DFT results

We ran PET-OMat-S (machine-learned potential) on La3AgN3 (space group P4/mmm) and found that its lowest zone-center optical phonon frequency (negative if imaginary) is 80.64 cm^-1.